Crystal & Symmetry & Method & Volume [Å³ per atom] \\
\hline
GaSi3C3N & Pm & r2SCAN meta-GGA & 11 \\